Simulation summary

With HSE06 + transition-state theory with r2SCAN prefactors, we obtain for interstitial H2 in a-In2O3 (mean over sites beside voids) (remark: a learned potential made the glass; not checked against measurements) a decimal logarithm of the lowest-barrier H2 hopping rate per second at 100 °C, charge 0 of 2.9, a decimal logarithm of the lowest-barrier H2 hopping rate per second at 250 °C, charge 0 of 5.6 and a decimal logarithm of the lowest-barrier H2 hopping rate per second at 400 °C, charge 0 of 7.1.
Calculations on oxygen vacancy containing a single hydrogen atom, low-density amorphous InGaZnO4, 5.53 g/cc (mean over sites) with r2SCAN + transition-state theory (remark: a learned potential made the glass; not checked against measurements) yield a base-10 logarithm of the transition-state-theory rate (per second) of the lowest-barrier H hop between metal neighbors, q = +1, 100 °C of -4.2 and a base-10 logarithm of the transition-state-theory rate (per second) of the lowest-barrier H hop between metal neighbors, q = +1, 250 °C of 0.8.
Calculations on a molecule of H2 occupying an interstice in an amorphous oxide of Ga and Zn in the atomic ratio 5:1 (mean over sites beside voids) with HSE06 (relaxed in HSE06) + transition-state theory with r2SCAN prefactors (remark: a learned potential made the glass; not checked against measurements) yield a log10(Γ/s⁻¹) of the minimum-barrier H2 → H(metal) + hydroxyl transition, q = 0, T = 100 °C of 0.4.
Calculations on substitutional Cl at the O site in a-InGaZnO with In:Ga:Zn = 2:2:1 (mean over sites) with HSE06 + transition-state theory with r2SCAN prefactors (remark: a learned potential made the glass; not checked against measurements; a lower hop is often missed; one hop doesn't show how mobile it is) yield a log10 Γ for the lowest-barrier hop of Cl to another site, Γ in s⁻¹, q = +1, 100 °C of -2.5, a log10 Γ for the lowest-barrier hop of Cl to another site, Γ in s⁻¹, q = +1, 250 °C of 2.1 and a log10 Γ for the lowest-barrier hop of Cl to another site, Γ in s⁻¹, q = +1, 400 °C of 4.6.
Calculations on the Cl_O defect in a-In-Ga-O (In/Ga = 1/2) (mean over sites) with HSE06 + transition-state theory with r2SCAN prefactors (remark: a learned potential made the glass; not checked against measurements; a lower hop is often missed; one hop doesn't show how mobile it is) yield a log10 Γ for the lowest-barrier hop of Cl to another site, Γ in s⁻¹, q = +1, 100 °C of -12.8, a log10 Γ for the lowest-barrier hop of Cl to another site, Γ in s⁻¹, q = +1, 250 °C of -5.2 and a log10 Γ for the lowest-barrier hop of Cl to another site, Γ in s⁻¹, q = +1, 400 °C of -1.0.
With r2SCAN + transition-state theory, we obtain for the Cl_O defect in a-Ga-Zn-O (Ga/Zn = 2/1) (mean over sites) (remark: a learned potential made the glass; not checked against measurements; a lower hop is often missed; one hop doesn't show how mobile it is) a log10 Γ for the lowest-barrier hop of Cl to another site, Γ in s⁻¹, q = +1, 100 °C of -9.2, a log10 Γ for the lowest-barrier hop of Cl to another site, Γ in s⁻¹, q = +1, 250 °C of -2.8 and a log10 Γ for the lowest-barrier hop of Cl to another site, Γ in s⁻¹, q = +1, 400 °C of 0.8.